r2SCAN+rVV10 run on LaY2Sb3 in Immm finished: unscreened plasma energy of free electrons = 1.79 eV, lowest plasmon = 14.47 eV, sunlight absorbed by an opaque piece = 60 %, daylight through a 10 nm film = 36 %, width of hyperbolic range = 0.00 eV, mean interband ε2 from 800 to 2500 nm = 9.4
DFT (r2SCAN) run on protactinium cobalt phosphide (PaCo₃P) in I4mm finished: unscreened plasma energy of free electrons = 2.34 eV, least unscreened plasma energy over polarisations = 1.37 eV, lowest plasmon = 17.29 eV, sunlight absorbed by an opaque piece = 41 %, daylight through a 10 nm film = 13 %, width of hyperbolic range = 0.00 eV